YNi2Pd4(100) (Cmmm) was studied in PBEsol, where its work function Φ equals 4.45 eV.
Within r2SCAN, V5Rh3(112) (P-4m2) is found to have a work function Φ of 4.24 eV.
Zr4V3CrAs4(010) (P21/m) was studied in r2SCAN, where its work function Φ equals 3.89 eV.
The (210) surface of W4Mo (I4/m) was studied in r2SCAN, where its work function Φ equals 4.42 eV.
Ti2W2C3(01-18) (R-3m) was studied in r2SCAN, where its work function Φ equals 4.20 eV.
Within r2SCAN, Nb2W3Mo4(01-16) (P-3m1) is found to have a work function Φ of 4.00 eV.
Ni2In-type MnPtGa(10-12) was studied in r2SCAN, where its work function Φ equals 4.53 eV.
trimanganese silicide(221) (Pm-3n) was studied in r2SCAN, where its work function Φ equals 4.16 eV.
Within r2SCAN, ZrNb5C5(101) (C2/m) is found to have a work function Φ of 3.69 eV.
α-molybdenum disilicide(001) was studied in r2SCAN, where its work function Φ equals 4.58 eV. In experiments on MoSi2 (I4/mmm), the work function is 4.5 eV.
Within r2SCAN, the (001) surface of Sm5Fe2Ga (I4/mcm) is found to have a work function Φ of 3.46 eV.
WMo2B2(061) (Cmmm) was studied in r2SCAN, where its work function Φ equals 4.76 eV.